DFT results

When Pt2AgZn (P4/mmm, #123) is calculated with r²SCAN, the cell volume per atom is 15.2 Å³/atom.
We ran HSE06 on TlNbS3 (Pnma, #62) and found that its theoretical band-gap energy is 0.88 eV.
We ran the bands' velocities (r²SCAN, with PBEsol's spin-orbit correction) on Pt3Zn2Ga (Pmmm, #47) (spin-orbit: if heavy) and found that its bare plasma frequency from the r2SCAN functional, after any correction for spin-orbit effects is 6.85 eV.
We ran linear response in PBEsol on ZrNbCN (P4/nmm, #129) and found that its electron-phonon interaction constant λ is 0.95.
When the AgP3(211) surface (I-42d, #122) is calculated with r²SCAN, the E_surf is 0.52 J m⁻².
When AgAuGa2Te4 (I-42m, #121) is calculated with r²SCAN+rVV10, the ρ_calc is 6.62 g cm⁻³, the cohesive energy (E_coh) is 3.12 eV per atom and the total density of states (TDOS) at E_F is 0.012 per eV per atom.
We ran r²SCAN on the SrHgZn4(21-31) surface (P-6m2, #187) and found that its E_surf is 0.79 J m⁻².
We ran Boltzmann equation in PET-MAD, on a structure that the potential relaxed and DFT didn't on AgHgGaSe3 (C2221, #20) (temperature: 300) and found that its Λ_50 at 300 K (phonon BTE, MLIP) is 15.1 nm.